Simulation summary

At the r²SCAN on r²SCAN+rVV10 geometries level, intact adsorbed CoCp2 on bare Mo(110) surface (0.89 nm⁻² coverage) (remark: partly dissociated, with a bond stretched by over 18%) shows an electron work function (EWF) with adsorbate of 3.44 eV.
At the r²SCAN on r²SCAN+rVV10 geometries level, reacted SiCl4 (split into Cl3Si (on Ir) and Cl (on Ir)) on bare Ir(111) surface (0.98 nm⁻² coverage) (remark: other products may be lower) shows an electron work function (EWF) with adsorbate of 5.46 eV.
At the r²SCAN on r²SCAN+rVV10 geometries level, intact adsorbed SiH3(NEt2) on (111)-oriented CoSi2 with a bare surface ending in the atomic planes Si, Co, Si (0.91 nm⁻² coverage) (remark: at best metastable, as a reacted form is lower) shows an electron work function (EWF) with adsorbate of 3.94 eV.
At the r²SCAN on r²SCAN+rVV10 geometries level, reacted InMe3 (split into CH3In (on Al and Ru) and 2 × CH3 (on Al and Ru)) on bare RuAl(110) (coverage 1.00 per nm²) (remark: other products may be lower) shows an electron work function (EWF) with adsorbate of 3.98 eV.
According to r²SCAN on r²SCAN+rVV10 geometries, intact adsorbed WOCl4 on bare NiSi (010) substrate (Pnma axes, b < a, c) (0.89 nm⁻² coverage) (remark: the thin slab distorts; the surface is metastable, as it has a lower form; at best metastable, as a reacted form is lower) has an electron work function (EWF) with adsorbate of 5.37 eV.
At the r²SCAN on r²SCAN+rVV10 geometries level, reacted RuCpEt(CO)2 (split into C7H5O2Ru (on Ru) and C2H5 (on Ru)) on 0.25 ML O(hcp)/Ru(0001)-(2×2) (0.99 nm⁻² coverage) (remark: other products may be lower) shows an electron work function (EWF) with adsorbate of 4.07 eV.
At the r²SCAN on r²SCAN+rVV10 geometries level, intact adsorbed EtOH on bare W(110) surface (0.88 nm⁻² coverage) shows an electron work function (EWF) with adsorbate of 3.90 eV.
According to r²SCAN on r²SCAN+rVV10 geometries, intact adsorbed MeOH on adsorbate-free cubic-phase TaN(100) with structural distortion (0.65 nm⁻² coverage) (remark: the thin slab distorts; the surface is metastable, as it has a lower form) has an electron work function (EWF) with adsorbate of 2.85 eV.